Calculated properties

formula & symmetry & case & method & remark & result \\
\hline
bare monoclinic-phase HfO$_{2}$ (001) substrate & - & C atom (bonded to 2 H and C, and to O of the surface) of intact adsorbed C2H4, adsorbed at an areal density of 0.95/nm² & PBEsol ΔSCF on r²SCAN+rVV10 geometries & its lab check passed, but had no case like this; the surface is metastable, as it has a lower form; a bond of the surface opens & C 1s core-level binding energy (CLBE, from the surface's pre-adsorption vacuum level, aligned to one measured peak) 291.40 eV \\
initially bare rutile GeO2(110), after replacing 0.9 O per nm² by 2 Br each & - & 1.07 nm² cell & r²SCAN+rVV10 & sensitive to the slab's thickness & vacuum level offset between the modified and unmodified surfaces (modified minus unmodified), referenced to the bulk-like region of the slab -0.07 eV \\
the gas-phase silylation Ru(Me-amd)2(CO)2 + SiH2Cl2 → Ru(Me-amd)(SiHCl2)(CO)2 + HMe-amd & - & HMe-amd: N,N'-dimethylacetamidine, Me-amd: N,N'-dimethylacetamidinate & transition-state theory with Eckart tunneling on PW6B95-D3(BJ)//ωB97X-D3(BJ) & not checked against measurements; part of the path wasn't followed, so the barrier may be higher & log10 rate constant (cm3 molecule-1 s-1, 100 °C, high-P limit) -23.9; log10 rate constant (cm3 molecule-1 s-1, 200 °C, high-P limit) -22.4; log10 rate constant (cm3 molecule-1 s-1, 300 °C, high-P limit) -21.3; log10 rate constant (cm3 molecule-1 s-1, 400 °C, high-P limit) -20.5 \\
Si-O bond cleavage of Si(OH)$_{2}$F-OH by aqueous HF together with H$_{3}$PO$_{4}$ & - & 3 more waters included explicitly, 1 mol dm⁻³ etchant with its components already associated, proceeds associatively & PBE0-D3(BJ)/SMD//B3LYP-D4 & this method missed its lab check; the change with temperature is unreliable & log10 of the pseudo-first-order Eyring rate constant per bond in s⁻¹ at 80 °C and 1 mol/L preassociated etchant 5.0; log10 of the pseudo-first-order Eyring rate constant per bond in s⁻¹ at 160 °C and 1 mol/L preassociated etchant 4.4 \\
WC & P-6m2 & N trapped at a vacancy of C, N next to 6 W and 2 C & r²SCAN+rVV10 on rescaled r²SCAN geometries & not checked against measurements & interstitial N–vacancy binding energy without zero-point correction (positive = attractive) 7.74 eV; trapping energy of interstitial nitrogen at the vacancy (positive if trapping is favourable, including r2SCAN zero-point energy) 7.80 eV \\
amorphous SiO$_{2}$ with an OH coverage of 4.1 nm⁻² & - & etch step (*O)3Si(OH) + HCl(g) + H2O(g) → (*O)3SiCl + H2O(g) + H2O(g) (HCl replacing OH, with H2O as the proton's relay), four-coordinate silicon site, initial bond distances to oxygen 1.59, 1.61, 1.64 and 1.65 Å, 1.45 nm² cell & transition-state theory on r²SCAN+rVV10 & this method missed its lab check on barriers; a higher saddle may lie on the way; one patch of a glass that a learned potential made; one site of one small amorphous model; the products lie above the transition state; the saddle covers only a later part of the step; the surface is metastable, as it has a lower form & common logarithm of the elementary-step rate constant in s⁻¹ at 25 °C, referenced to the adsorbed state -8.2; common logarithm of the elementary-step rate constant in s⁻¹ at 250 °C, referenced to the adsorbed state 0.5; common logarithm of the elementary-step rate constant in s⁻¹ at 600 °C, referenced to the adsorbed state 5.1 \\
Si2CN4 & Aea2 & Ru on C's site & r²SCAN with HSE06 band edges & less sure for a partly filled d or f shell; an unsure finite-size correction; the carriers may be the host's own; a charge may not be stable; the host's gap may be too narrow & charge-state transition level (2-/3-) referenced to the VBM 5.09 eV; charge-state transition level (2-/3-) under the CBM 0.68 eV; charge-state transition level (3-/4-) referenced to the VBM 5.47 eV; charge-state transition level (3-/4-) under the CBM 0.31 eV \\
amorphous In-Ga oxide (In:Ga = 1:1) & - & Ga atom (bonded to 5 O; 3.89 Å from the defect) at interstitial H (charge +1; as a hydroxyl; nearest metals Ga at 2.4 Å, Ga at 2.5 Å, In at 2.6 Å, In at 2.6 Å and In at 2.7 Å) & HSE06 on r²SCAN geometries & such values missed their lab check; a learned potential made the glass & C_Q (e²qQ/h) of ⁷¹Ga -14.2 MHz \\
CaAu$_{2}$ & Imma & - & r²SCAN+SOC & not checked against measurements & Sharvin conductance per unit area through the (001) plane 0.473 ×10¹⁵ S/m²; Sharvin conductance per unit area through the (100) plane 0.514 ×10¹⁵ S/m²; Sharvin conductance per unit area through the (010) plane 0.361 ×10¹⁵ S/m²; Sharvin conductance per unit area through the (110) plane 0.507 ×10¹⁵ S/m²; Sharvin conductance per unit area through the (101) plane 0.510 ×10¹⁵ S/m²; Sharvin conductance per unit area through the (011) plane 0.421 ×10¹⁵ S/m² \\
amorphous Ga-Zn oxide (Ga:Zn = 1:2) & - & Ga atom (neighbours O at 1.86, 1.88, 1.89, 2.01 and 2.04 Å; nearest metal Ga at 2.84 Å; 4.55 Å from the defect) at an O vacancy (charge +1; the missing O was bonded to 1 Ga and 2 Zn; nearest metals Ga at 1.6 Å, Zn at 1.9 Å, Zn at 2.1 Å, Ga at 2.9 Å and Zn at 3.4 Å) & LAK on r²SCAN geometries & a learned potential made the glass; this form is never the stable one in HSE06 & s-orbital spin population in the atom's PAW sphere 0.004 electrons; p-projected spin density integrated over the atomic PAW sphere 0.005 electrons; d contribution to the atomic spin moment inside the PAW sphere 0.001 electrons \\
clean Ir(111) surface & - & band of the Mo-Cl stretch of Cl bonded to Mo (one mode per cell) at the reacting site after the step MoO2Cl2 → MoO2Cl* + Cl*, cell covering 1.0 square nanometres & GGA-PBEsol & not checked against measurements; the product may have lower forms & infrared intensity per cell for polarization perpendicular to the surface 45 km/mol \\
CuAu-I GaAlAs$_{2}$ & - & silicon in an interstitial position (Si$_{i}$), atomically ordered alloy & r²SCAN & the spin is unsure; a lower state may be missing & unpaired-spin count for q = +2 0.0; unpaired-spin count for q = 0 0.0; unpaired-spin count for q = -1 1; unpaired-spin count for q = -2 0.0; local magnetic moment on the Si atom in charge state -1, within its PAW sphere 0.14 μB \\
In-Ga-Zn oxide (amorphous, 10:1:1 metal atomic ratio) & - & O atom (bonded to 3 In; 2.84 Å from the defect) at an O vacancy (charge +2; the missing O was bonded to 4 In; nearest metals In at 2.1 Å, In at 2.2 Å, In at 2.5 Å, In at 2.6 Å and Zn at 3.4 Å) & LAK on r²SCAN geometries & such values missed their lab check; a learned potential made the glass & ¹⁷O C_Q 4.76 MHz \\
Ag-doped antipolar orthorhombic Pbca Hf$_{0.5}$Zr$_{0.5}$O$_{2}$ with 6.25% Ag on the cation sites and 4.69% charge-compensating O vacancies on the O sites & - & unstressed, disorder represented by a single Hf$_{15}$Zr$_{15}$Ag$_{2}$O$_{61}$ quasirandom cell & r²SCAN+rVV10 & - & Ag effective coordination number 5.2; average bond length of Ag 2.429 Å; Hf effective coordination number 6.6; average bond length of Hf 2.121 Å; Zr effective coordination number 6.5; average bond length of Zr 2.136 Å \\
clean Cu(111) surface & - & surface Cu atom (bonded to H and 9 Cu; level with the adsorbate-free surface's top heavy atom; one of 2 alike) beside the adsorbed product of the step GeH4 → GeH3* + H*, adsorbed at an areal density of 1.14/nm² & r²SCAN on r²SCAN+rVV10 geometries & the product may have lower forms & ground-state Bader charge of Cu 0.07 e; final-state Bader charge of Cu, including the core-hole charge 0.56 e \\
clean Co(0001) surface & - & surface Co atom (bonded to 9 Co, and to Co of the adsorbate; level with the adsorbate-free surface's top heavy atom; one of 3 alike) beside the adsorbed product of the step Co(C5H5)(CO)* → Co(C5H5)* + CO* (earlier: CoCp(CO)2 dissociates at its bond to CO), adsorbed at an areal density of 1.19/nm² & r²SCAN on r²SCAN+rVV10 geometries & the product may have lower forms & ground-state Bader charge of Co -0.04 e; final-state Bader charge of Co, including the core-hole charge -0.15 e; ground-state local spin moment of Co 1.87 μB; Co local magnetic moment (spin part, with core hole) 0.53 μB \\